{"compound": "amorphous In-Ga-Zn oxide (In:Ga:Zn = 3:1:1)", "system": "O atom (bonded to 2 In and 1 Ga at 1.87 to 2.17 Å), defect-free, quenched sample 3", "method": "r2SCAN with semicore states", "remark": "such values missed their lab check; a learned potential made the glass", "C_Q (e²qQ/h) of ¹⁷O [MHz]": 4.86}
{"compound": "an interstitial O2 molecule in amorphous In-Zn oxide (In:Zn = 1:2)", "system": "mean over sites beside voids, Fermi level at the conduction band minimum, against O2 gas", "method": "DFT (r2SCAN)", "remark": "a learned potential made the glass; not checked against measurements, and a related check on crystals missed; without dispersion", "ΔEf (charge 0) [eV]": 0.81, "ΔEf (charge -1) [eV]": 0.37, "ΔEf (charge -2) [eV]": 0.22}
{"compound": "Ta", "space_group": "Im-3m", "system": "substitutional Zn atom (ZnTa)", "method": "RPBE + defect scattering theory", "specific residual resistivity (dilute limit) [μΩ cm per at.%]": 5.11}
{"compound": "NH2/H-terminated AlN(10-10) (one NH2 on each top-layer Al, one H on each top-layer N)", "system": "surface N atom (bonded to 2 H and Al, and to Hf of the adsorbate; donating an H bond to N; 0.1 Å above the adsorbate-free surface's top heavy atom) beside the adsorbed product of the step N-H* + Hf(NEtMe)4 → N-Hf(NEtMe)3* + HNEtMe, θ = 1.08 nm⁻²", "method": "PBEsol ΔSCF on r2SCAN+rVV10 geometries", "remark": "its lab check passed, but had no case like this; the product may have lower forms", "N 1s binding energy (referenced to the vacuum level of the adsorbate-free surface, calibrated to one measured line) [eV]": 402.17, "N 1s BE shift from the substrate signal [eV]": 1.23}
{"compound": "InGaZnO4 (amorphous, low density, 5.53 g/cm³)", "system": "O atom (bonded to 1 In, 1 Ga and 2 Zn; 3.45 Å from the defect) at an O vacancy holding one H (charge -1; as H on metal; the missing O was bonded to 2 In and 1 Ga; nearest metals In at 1.4 Å, In at 2.1 Å, Ga at 2.7 Å, Ga at 3.2 Å and Zn at 3.2 Å)", "method": "HSE06 on r2SCAN geometries", "remark": "such values missed their lab check; a learned potential made the glass; it may ionize in a larger cell; metals trap two of the electrons, and in HSE06 such forms are almost never as stable as charge +1", "C_Q (e²qQ/h) of ¹⁷O [MHz]": 3.40}
{"compound": "an interstitial O2 molecule in amorphous Ga-Zn oxide (Ga:Zn = 5:1)", "system": "at a site beside a void where it rests at charge 0 as a triplet O2 molecule, with O bonded to no metal, and O bonded to no metal", "method": "hybrid DFT (HSE06)", "remark": "a learned potential made the glass; not checked against measurements, and a related check on crystals missed; one site in one model", "defect correlation energy U_eff [eV]": 0.48}
{"compound": "amorphous phase of In-Ga-Zn-O with 2:1:1 cation stoichiometry", "system": "H atom (of a hydroxyl; nearest O at 0.980 and 1.97 Å; its O has Ga at 2.03 Å (which has 5 O), In at 2.30 Å (4 O)) at interstitial H (charge -1; as a hydroxyl; nearest metals Ga at 2.4 Å, Ga at 2.7 Å, In at 2.7 Å, Ga at 2.8 Å and Ga at 3.1 Å)", "method": "LAK on r2SCAN geometries", "remark": "such values missed their lab check, which had only other elements; a learned potential made the glass; the structure isn't a minimum in HSE06; it may ionize in a larger cell; metals trap two of the electrons, and in HSE06 such forms are almost never as stable as charge +1", "²H quadrupole coupling constant C_Q [MHz]": 0.249, "quadrupolar asymmetry parameter ηQ": 0.05}
{"compound": "Pt(111) with adsorbed N2H4", "method": "detailed balance with unit sticking on r2SCAN+rVV10//rev-vdW-DF2", "remark": "the same calculation in rev-vdW-DF2 missed its lab check on binding energies", "common logarithm of the desorption rate coefficient k_des in s⁻¹ at 200 °C": -1.3, "common logarithm of the desorption rate coefficient k_des in s⁻¹ at 300 °C": 1.7, "common logarithm of the desorption rate coefficient k_des in s⁻¹ at 400 °C": 3.8}